1. PtIrSi2 in P21/m, monoclinic, (0 1 0) surface plane, film thickness 7.2 Å: SevenNet-l3i5 (machine-learned potential) specific surface energy 1.41 J/m²